SnGe2ZnO4 in Pm by rVV10 -> electron effective mass 0.62 m0
ordered In0.2Ga0.4Al0.4P in Cm by PBEsol (remark: doubtful) -> electron effective mass 0.35 m0
ordered ZnSn0.25Si0.75P2 in C2 by HSE06 -> electron effective mass 0.37 m0
CuGeNO in Pmc21 by SOGGA -> electron effective mass 0.52 m0